Zn3Sb4O6F6 (I-43m) by r2SCAN meta-GGA → net magnetization 0.00 μ_B/atom
copper aluminium ditelluride (P-4m2) by HSE06 hybrid DFT → calculated VBM–CBM gap 1.66 eV; vs measured: CuAlTe2 (I-42d): band gap 2.06 eV (approximate)
Lu3InTe5 (Pm) by r2SCAN+rVV10 → atomic volume 32.4 Å^3/atom
2H-MoS2 (P63/mmc) by r2SCAN+D4 → Fröhlich coupling constant for holes 0.010, large-polaron binding energy Ep (holes) 0.500 meV, ε_static (polaron model input) 11.7, ⟨ħω_LO⟩ 50 meV
KAcO2 (R-3m) by HSE06 hybrid DFT → calculated direct band gap 5.05 eV
sodium hexafluoroplumbate(IV) (P-31m) by r2SCAN+rVV10 → atomic volume 14.9 Å^3/atom
LiAuO2 (C2/m) by r2SCAN meta-GGA → net magnetization 0.00 μ_B/atom
SrBNCl2 (P3m1) by r2SCAN+rVV10 (remark: no self-trapped carrier was found) → self-trapping energy EST of a hole 0.00 eV
Cs2LiRhI6 (P-3m1), interstitial H atom by r2SCAN+rVV10, against HSE06's band edges → donor ionization energy ΔED from the conduction band edge 1.05 eV, acceptor charge transition level referenced to the VBM 0.95 eV, distance of the deepest charge transition level from the closer band edge 0.95 eV
ilmenite-type sodium metabismuthate, gap: HSE06, wavelength: 589, thickness: 500 by r2SCAN with independent particles and HSE06's gap, at long wavelengths → zero-frequency IPA refractive index n(0) 2.01, long-wavelength birefringence in the independent-particle approximation 0.094
ThZrCu4Sn2 (P-6m2) by DFT (PBE) → net magnetization 0.00 μ_B/atom
Th2IrN3 (Immm), no spin by r2SCAN+rVV10 → ρ_calc 13.09 g/cm^3, atomization energy per atom 7.23 eV per atom, Fermi-level density of states 0.285 per eV per atom
LiMg3 (P63/mmc) by r2SCAN meta-GGA → calculated VBM–CBM gap 0.00 eV
lithium-doped SnS containing 10 mol% SnSe, with a dopant concentration of 10^19.42 cm⁻³, after growth in 10^−1.5 bar of hydrogen at 200 °C and anion share 1 followed by annealing at 200 °C by our DFT code (r2SCAN) (remark: hydrogen from H2 or its compound with the anion, whichever gives it the lower chemical potential; an upper limit) → log10 of the compensating charge concentration in cm⁻³ 12
Si: the Si(001) surface with 2 Br and 1 H added, and 2 Si removed, structure 627d2a by r2SCAN meta-GGA → ΔE vs. initial structure -3.33 eV
20 µm of 3C-BN, doped to 5e15 cm⁻³ by Quantum ESPRESSO (PBE) → VBD 5310 V, field at which the electron ionization coefficient α equals 10⁴ cm⁻¹ 7.22 MV/cm, ionization threshold energy of holes 6.37 eV
InCrO4Cl (C2/m) by HSE06 hybrid DFT → calculated direct band gap 3.59 eV
La2IrAu (Fm-3m) by r2SCAN+rVV10 → ρ_calc 11.37 g/cm^3, formation energy with respect to competing phases 71 meV/atom, atomization energy per atom 5.70 eV per atom, Fermi-level density of states 0.67 per eV per atom
CaNb4 (P4/nmm), no spin by DFT (PBE) → formation enthalpy 0.17 eV per atom
Rb2SiS3 (C2/m) by an optimally tuned hybrid (PBE-based) → short-range HFX fraction αSR (tuned) 38.0 %, mean-square spread of the Wannier orbital chosen for optimal tuning 2.91 Å²
PrNi2Ge2(103) (I4/mmm) by RPBE → E_ads(C) from RPBE 2.82 eV, energy of adsorption of CH3 (GGA-RPBE) 0.93 eV, ΔE(*C) − ΔE(*CH3) (GGA-RPBE) 1.89 eV
RaPd2P2 (I4/mmm) by r2SCAN meta-GGA → ρ_calc 7.56 g/cm^3, formation energy with respect to competing phases 37 meV/atom, atomization energy per atom 4.09 eV per atom, Fermi-level density of states 0.40 per eV per atom
In primary knock-on atom in AlAs strained by +1% by VASP (LDA) → atomic displacement threshold energy (Ed) 10.6 eV, Frenkel energy 5.29 eV, recombination barrier 0.365 eV, pair relaxation volume ΔV_rel -3.52 Å3
InTiSBr5 (P2/m) by r2SCAN+rVV10 → net magnetization 0.00 μ_B/atom
threefold-coordinated oxygen vacancy adjacent to Ti in HfO2 at Δμ(O) = −1.7 eV by VASP (HSE06 single points, Freysoldt) (remark: Fermi level 2 eV below the conduction edge) → formation energy 4.21 eV
Cs3GdO3 (P-1) by r2SCAN meta-GGA (remark: the magnetic order is undecided) → maximum local magnetic moment 6.78 Bohr magnetons, magnetization 0.00 T, lowest energy among non-FM spin configurations, referenced to FM 0.0 meV per magnetic atom
Pd3Au on Pt(111) at 250 °C by VASP (RPBE) → energy change of the most favourable swap with the second atomic layer 0.05 eV, adsorption energy of CO -1.39 eV, stretching frequency ν(M–CO) at the on-top site 436 cm-1, atop CO C-O stretch 2067 cm-1
Mg15Os6Sb2H36 (Pm) by r2SCAN meta-GGA → calculated VBM–CBM gap 1.94 eV
Pb7PtI16 (C2/m) by rev-vdW-DF2 → net magnetization 0.00 μ_B/atom
BaMo2P2 (I4/mmm) by DFT (PBE) → net magnetization 0.00 μ_B/atom
ThRhSb (F-43m) by r2SCAN+D4 → ρ_calc 10.17 g/cm^3, formation energy with respect to competing phases -108 meV/atom
Si-polar (111) surface of zinc-blende SiC with CN at two-thirds of the sites and iodine at the rest by DFT (PBEsol) → grafting energy E_graft 0.325 eV per site